Simulation summary

- interstitial B at the Σ3 (112)[1-10] symmetric tilt grain boundary in fluorite CoSi2, one solute atom per 1.04 nm²: DFT (PBEsol) (remark: not checked against measurements; the fracture surfaces are metastable) Rice-Wang change in work of separation per solute atom, solute left in its as-cleaved position (negative if embrittling) -0.28 eV
- interfacial Pd at coincident Cu(111)/Ru(0001), one solute atom per 0.72 nm², matched at 13:12 surface cells, rotated by 16.1°, Ru strained by -2.7% and -2.7%: RPBE (remark: the same calculation in r2SCAN missed its lab check; an idealized interface, with no sites tried inside the Ru; the conductor would break within itself first) Rice-Wang ΔW_sep per solute, solute retained on the cleaved Ru surface (< 0 embrittling) 0.46 eV
- W at the Σ5 (310)[001] symmetric tilt grain boundary in fcc Cu, one solute atom per 0.81 nm²: r2SCAN meta-GGA (remark: only its sign was checked against measurements) Rice-Wang change in work of separation per solute atom, solute left in its as-cleaved position (negative if embrittling) 1.63 eV, work of separation with solute minus that without, per area (solute not moved to another surface site after cleavage) 0.32 J m-2
- Ta at the (10-12)[1-210] symmetric tilt grain boundary of hcp Ru, one solute atom per 0.69 nm²: r2SCAN meta-GGA (remark: only its sign was checked against measurements) change in Griffith work of interfacial separation per solute atom (Rice-Wang, negative if embrittling), solute at the energetically preferred site on either fracture surface 0.07 eV, solute-induced change in work of separation, with the solute at its most stable site on either fracture surface 0.02 J m-2
- Co at the coincidence interface of Mo(110) with Ta-terminated WC-type TaN(0001), one solute atom per 1.05 nm², matched at 15:14 surface cells, rotated by 0.4°, TaN strained by 1.4% and -0.7%: DFT (PBEsol) (remark: the same calculation in r2SCAN missed its lab check; an idealized interface, with no sites tried inside the TaN) Rice-Wang ΔW_sep per solute, solute retained on the cleaved Mo surface (< 0 embrittling) -0.18 eV
- interstitial N at the coincidence interface of B20 CoSi(001) with Ti-terminated TiN(111), one solute atom per 1.15 nm², matched at 6:15 surface cells, rotated by 0°, TiN strained by 1.5% and -2.4%: r2SCAN meta-GGA (remark: this method missed its lab check; an idealized interface, with no sites tried inside the TiN; the host has moments that may be an artifact; the interface was relaxed in a higher electronic state; the conductor would break within itself first) Rice-Wang ΔW_sep per solute, solute retained on the cleaved TiN surface (< 0 embrittling) -1.84 eV, change in work of separation per unit area, solute on the TiN fracture surface -0.26 J m-2
- S substituting for Co at the coincidence interface of B20 CoSi(001) with two sheets of graphene, one solute atom per 0.77 nm², matched at 4:15 surface cells, rotated by 15°, graphene strained by 0.8% and -3%: r2SCAN+rVV10 (remark: the same calculation in r2SCAN missed its lab check; an idealized interface, with no sites tried inside the graphene; may not be fully relaxed; the host has moments that may be an artifact; the interface was relaxed in a higher electronic state; a lower, rearranged form isn't counted) Rice-Wang ΔW_sep per solute, solute retained on the cleaved CoSi surface (< 0 embrittling) -0.82 eV, change in work of separation per unit area, solute on the CoSi fracture surface -0.17 J m-2
- P in the Σ5 (001) twist grain boundary of BCC Mo, one solute atom per 0.99 nm²: DFT (PBEsol) (remark: only its sign in r2SCAN was checked against measurements) change in Griffith work of interfacial separation per solute atom (Rice-Wang, negative if embrittling), solute at the energetically preferred site on either fracture surface -1.96 eV
- S at the Σ5 (210)[001] symmetric tilt grain boundary in fcc Ir, one solute atom per 0.83 nm²: DFT (PBEsol) (remark: only its sign in r2SCAN was checked against measurements; the fracture surfaces are metastable) change in Griffith work of interfacial separation per solute atom (Rice-Wang, negative if embrittling), solute at the energetically preferred site on either fracture surface -3.46 eV
- interfacial O in the Mo(110)/Si3N4(0001) coincidence interface (beta polymorph of Si3N4), one solute atom per 1.05 nm², matched at 15:2 surface cells, rotated by 19.5°, Si3N4 strained by 3.6% and 1.5%: r2SCAN meta-GGA (remark: this method missed its lab check; an idealized interface, with no sites tried inside the Si3N4; the fracture surfaces are metastable) Rice-Wang ΔW_sep per solute, solute retained on the cleaved Mo surface (< 0 embrittling) -1.10 eV, change in the Griffith work of interfacial separation due to the solute (solute on the Mo fracture surface) -0.17 J m-2
- Sb substituting for Si at the (113) twin boundary in C54 TiSi2, one solute atom per 0.72 nm², with a the shortest axis and c the longest: r2SCAN meta-GGA (remark: not checked against measurements; the fracture surfaces are metastable) change in Griffith work of interfacial separation per solute atom (Rice-Wang, negative if embrittling), solute at the energetically preferred site on either fracture surface -1.41 eV, solute-induced change in work of separation, with the solute at its most stable site on either fracture surface -0.32 J m-2, fracture-surface segregation energy, lowest over the sites of both surfaces, relative to substitutional solute in bulk TiSi2 (negative = attractive) -2.25 eV
- Ru at the coincidence interface of Cu(111) with Ti(0001), one solute atom per 0.66 nm², matched at 4:3 surface cells, rotated by 30°, Ti strained by -0.6% and -0.6%: RPBE (remark: the same calculation in r2SCAN missed its lab check; an idealized interface, with no sites tried inside the Ti; the conductor would break within itself first) Rice-Wang ΔW_sep per solute, solute retained on the cleaved Ti surface (< 0 embrittling) -0.23 eV